## H-covered Si(001)-2×1 with rebonded SB steps, reaction Si3H8(g) + H* → SiH3* + Si2H6(g) (exchange with a surface group; the molecule's Si atom gives one of its own H atoms to the leaving group, and takes the surface's) at a surface Si atom that is rebonded to a step, 4.73 nm² cell
r²SCAN+rVV10 results
lower bound on the TS imaginary frequency: 73 cm-1

## α-cristobalite SiO2(101) with 4.9 single silanols per nm², etch step (*O)3Sn(OH) + HF(g) → (*O)3SnF + H2O(g) (HF replacing OH; Sn in place of the reacting Si atom), 1.63 nm² cell
r²SCAN+rVV10 results
remark: the saddle covers only a later part of the step; so low a frequency is only rough
TS imaginary frequency (lower bound): 92 cm-1